Computed values

Q: What does GGA-PBEsol give for the (0001) surface of HfGe2 (P6222) (16.3 Å film)?
A: The work function is 3.85 eV.

Task: estimate the r2SCAN+D3(BJ) result for a neutral Hf-on-Ti antisite (next to 3 C and 3 N) in HfTi3C2N2 (R-3m) (32-atom cell).
Answer: density of states within about 0.4 eV of the Fermi level 0.305 states/eV per atom

Q: What does r2SCAN+D3(BJ)-ATM give for CaIr₂Al₉ intermetallic (P6/mmm, hexagonal)?
A: The density of states within about 0.4 eV of the Fermi level is 0.163 states/eV per atom.

Task: estimate the BEEF-vdW result for a 2D form of Pb₂BaC₂O₆F₂ (R3̄m, rhombohedral) (1-layer) (remark: doubtful: it includes the strain energy of another functional's geometry).
Answer: energy of formation -2.02 eV per atom

Task: estimate the r2SCAN+D3(BJ) result for Cd4ZnS4Te (R3m).
Answer: energy of formation -0.75 eV per atom

Task: estimate the r²SCAN result for the (101) facet of Nb₂MoGa₂ intermetallic (P4/mbm, tetragonal) (thickness t = 6.2 Å).
Answer: density of states within about 0.2 eV of the Fermi level 0.598 states/eV per atom

Task: estimate the HSEsol result for LiBa₄Ru₃O₁₂ (lithium barium ruthenium oxide) (Im3̄m, cubic) (remark: not the ground state; doubtful: a missing or small moment may come from starting with too little spin, or none).
Answer: largest spin moment on one atom 0.445 μB

Task: estimate the HSE result for ordered InGaS₀.₅Te₂.₅ (010) (Cm, monoclinic) (thickness t = 8.3 Å).
Answer: ionization potential 5.92 eV

Task: estimate the PET-OMat-S (machine-learned potential) result for the neutral Cu self-interstitial (Cuᵢ) in Hf₂Cu₂Ga intermetallic (P4/mbm, tetragonal) (pure-element reservoirs, 30-atom supercell).
Answer: defect formation energy 0.53 eV

Q: What does r2SCAN+D3(BJ) give for ZrSnS4 (C2/c)?
A: The energy of formation is -1.16 eV per atom.

Task: estimate the GGA-PBEsol result for sodium tetraiodoaluminate (NaAlI₄) (I4̄, tetragonal).
Answer: energy of formation -1.05 eV per atom

Q: What does GGA-PBEsol give for a neutral vacancy on the Al sublattice (VAl) (site 5 of 6) in Al₆P₂As₃Sb (P3m1, trigonal) (48-atom supercell) (remark: doubtful: the moment doesn't fit the electron count, so bands are partly filled on this k-mesh)?
A: The net spin moment of the cell is 0.778 μB and the largest spin moment on one atom is 0.218 μB.

Task: estimate the HSE12 result for the (001) facet of Sc₂InN (scandium indium nitride) (Cmcm, orthorhombic) (thickness t = 9.0 Å).
Answer: work function 3.30 eV

Task: estimate the mTASK result for S substituting for Te (next to 1 Ga and 2 In) in InGa7Te2Se6 (P1) (1 in 4).
Answer: calculated widest gap near the Fermi level 1.630 eV and calculated gap between filled and empty levels 1.630 eV

Q: What does HSE give for the (110) facet of Ti₂MoSb (titanium molybdenum antimonide) (P4/mmm, tetragonal) (thickness t = 9.6 Å)?
A: The density of states within about 0.2 eV of the Fermi level is 0.528 states/eV per atom.

Q: What does r²SCAN give for a neutral Rh antisite on the Ti site (RhTi) in Mg₃TiRh₄ intermetallic (R3̄m, rhombohedral) (32-atom supercell)?
A: The mean outward shift of the defect site's first shell of neighbours is 0.025 Å and the largest shift of a host atom is 0.054 Å.

Q: What does vdW-DF-cx give for a neutral F interstitial in TlFeF6 (R-3) (32-atom cell)?
A: The net spin moment of the cell is 19 μB and the largest spin moment on one atom is 4.121 μB.

Q: What does r²SCAN give for Hf3FePt12 (P4/mmm)?
A: The density of states within about 0.4 eV of the Fermi level is 0.388 states/eV per atom, the spin polarisation near the Fermi level is -24.39 % and the largest spin moment on one atom is 3.707 μB.

Task: estimate the WC result for the (010) facet of Ba₂SrWO₆ (barium strontium tungsten oxide) (C2/m, monoclinic) (thickness t = 6.0 Å).
Answer: electron affinity 1.09 eV

Q: What does HISS give for TiNbMo₄Ru₂ intermetallic (R3̄m, rhombohedral)?
A: The calculated band gap is 0.00 eV.

Q: What does BLYP give for Cu3Au-type Ir₃Nb (311) (thickness t = 5.9 Å) (remark: doubtful: it includes the strain energy of another functional's geometry)?
A: The surface energy is 2.63 J/m².

Q: What does BLYP give for the (110) facet of Ta₃In intermetallic (P4/mmm, tetragonal) (thickness t = 4.8 Å)?
A: The work function is 4.03 eV.

Task: estimate the TASK result for ordered Ga₀.₅Al₀.₅N (010) (Pna2₁, orthorhombic) (thickness t = 12.6 Å).
Answer: calculated smallest direct gap 3.974 eV

Task: estimate the r²SCAN result for TiIrRh₂ intermetallic (P4/mmm, tetragonal).
Answer: density 13.12 g/cm³, mean distance to the nearest neighbour 2.707 Å, mean distance from Ir to its 12 nearest neighbours 2.712 Å and mean distance from Rh to its 12 nearest neighbours 2.712 Å

Task: estimate the vdW-DF-C09 result for In incorporated on the Sn sublattice (InSn) (next to 3 S and 3 Se) in ordered HfSnS₂.₅Se₁.₅ (P3m1, trigonal) (1 in every 6 substituted).
Answer: calculated widest gap near the Fermi level 0.476 eV and calculated gap between filled and empty levels 0.000 eV

Q: What does r²SCAN give for a neutral vacancy on the Al sublattice (VAl) in TiAuAl₂ intermetallic (P4/mmm, tetragonal) (32-atom supercell)?
A: The density of states within about 0.4 eV of the Fermi level is 0.501 states/eV per atom.

Q: What does MS-PBEl give for ordered In₀.₅Ga₀.₃₇₅Al₀.₁₂₅Se (P4̄2m, tetragonal)?
A: The density of states within about 0.4 eV of the Fermi level is 0.131 states/eV per atom.

Q: What does optB86b-vdW give for the (100) facet of Hf₂TaGe₂ (hafnium tantalum germanide) (P4/mbm, tetragonal) (thickness t = 10.3 Å)?
A: The work function is 4.22 eV.

Q: What does HSE give for the (112̄0) facet of AuIn₂Sn₂Sb (gold indium tin antimonide) (R3̄m, rhombohedral) (thickness t = 10.7 Å)?
A: The work function is 4.19 eV.

Q: What does LDA give for SrPd₂In intermetallic (P6₃/mmc, hexagonal)?
A: The density of states within about 0.2 eV of the Fermi level is 0.481 states/eV per atom.

Task: estimate the r²SCAN result for BaSc4Al5 (P4/mmm).
Answer: density of states within about 0.2 eV of the Fermi level 0.499 states/eV per atom

Task: estimate the WC result for Ag₂TlInS₄ (silver thallium indium sulfide) (I4̄, tetragonal).
Answer: elastic Debye temperature 181.6 K